- h-BN, pair made of a N-on-B antisite and a substitutional Al impurity at the B site ($\mathrm{N_{B}}$–$\mathrm{Al_{B}}$), at the measured lattice, charge +1, spin 1/2, about C1 symmetry, nucleus: N with 1 N at 1.34 Å, 1 B at 1.46 Å and 1 Al at 1.80 Å, 1.34 Å from the atom with the most spin: PBEsol on HSE06 geometries a$_{iso}$(¹⁴N) 2.25 MHz, ¹⁴N dipolar HFCC A$_{dip}$ (A∥ = A$_{iso}$ + 2A_dip) 7.30 MHz, ¹⁴N nuclear quadrupole coupling constant 5.11 MHz, local spin population from Voronoi analysis 0.142 electrons
- AlN, pair made of the N vacancy and a substitutional Hf impurity at the Al site ($\mathrm{V_{N}}$–$\mathrm{Hf_{Al}}$), charge 0, spin 1, about Cs symmetry, nucleus: N with 4 Al at 1.87 to 1.92 Å, 3.63 Å from the atom with the most spin, mean of 2 alike: PBEsol on HSE06 geometries a$_{iso}$(¹⁴N) 8.54 MHz, ¹⁴N dipolar HFCC A$_{dip}$ (A∥ = A$_{iso}$ + 2A_dip) 1.19 MHz, ¹⁴N nuclear quadrupole coupling constant -0.14 MHz, local spin population from Voronoi analysis 0.054 electrons
- GaN, pair made of a substitutional Li impurity at the Ga site and a substitutional Al impurity at the Ga site ($\mathrm{Li_{Ga}}$–$\mathrm{Al_{Ga}}$), charge -1, spin 1/2, about C1 symmetry, nucleus: N with 4 Ga at 1.95 to 1.96 Å, 2.99 Å from the atom with the most spin, the higher in isotropic coupling's size of 2 such: DD-PBE0 on HSE06 geometries a$_{iso}$(¹⁴N) 3.84 MHz, ¹⁴N dipolar HFCC A$_{dip}$ (A∥ = A$_{iso}$ + 2A_dip) 2.56 MHz, ¹⁴N nuclear quadrupole coupling constant 0.21 MHz, local spin population from Voronoi analysis 0.045 electrons